DFT results

At the r2SCAN+D4 level, rhombohedral CuI3 (R-3m) shows a width of the energy window where the principal components of Re ε differ in sign of 0.56 eV, a C* value in CIELAB colour space of 13, a L* colour parameter of 51, a CIE a* of -5, a CIELAB b* of 12 and a Q_LSP (−ε′/ε″) at 633 nm of 0.00.
According to r2SCAN, RbAu2 (Fd-3m) has a width of the energy window where the principal components of Re ε differ in sign of 0.00 eV, a C* value in CIELAB colour space of 16, a L* colour parameter of 71, a CIE a* of 12, a CIELAB b* of 10 and a minimum plasma frequency over polarization directions of 4.63 eV.
At the r2SCAN level, tetragonal Sr2Pb3 (P4/mbm) shows a width of the energy window where the principal components of Re ε differ in sign of 0.00 eV, a C* value in CIELAB colour space of 8, a L* colour parameter of 79, a CIE a* of -2, a CIELAB b* of 8 and a minimum plasma frequency over polarization directions of 3.60 eV.
At the r2SCAN level, tetragonal K2MgPd2 (P4/nmm) shows a width of the energy window where the principal components of Re ε differ in sign of 0.00 eV, a C* value in CIELAB colour space of 8, a L* colour parameter of 78, a CIE a* of 0.00, a CIELAB b* of 8 and a minimum plasma frequency over polarization directions of 1.90 eV.
According to r2SCAN, tetragonal RaBaCu4As4 (P4/mmm) has a width of the energy window where the principal components of Re ε differ in sign of 0.26 eV, a C* value in CIELAB colour space of 9, a L* colour parameter of 66, a CIE a* of -1, a CIELAB b* of 9 and a minimum plasma frequency over polarization directions of 2.47 eV.
According to r2SCAN, tetragonal KBi2Te4 (P4/mmm) has a width of the energy window where the principal components of Re ε differ in sign of 1.59 eV, a C* value in CIELAB colour space of 3, a L* colour parameter of 87, a CIE a* of -1, a CIELAB b* of 3 and a minimum plasma frequency over polarization directions of 1.56 eV.
At the r2SCAN level, orthorhombic Y2PtAg (Pmc21) shows a width of the energy window where the principal components of Re ε differ in sign of 0.00 eV, a C* value in CIELAB colour space of 7, a L* colour parameter of 75, a CIE a* of 4, a CIELAB b* of 6 and a minimum plasma frequency over polarization directions of 2.84 eV.
At the r2SCAN+rVV10 level, YSbTe4 (P4/nmm) shows a width of the energy window where the principal components of Re ε differ in sign of 0.99 eV, a C* value in CIELAB colour space of 16, a L* colour parameter of 82, a CIE a* of 2, a CIELAB b* of 16 and a minimum plasma frequency over polarization directions of 0.65 eV.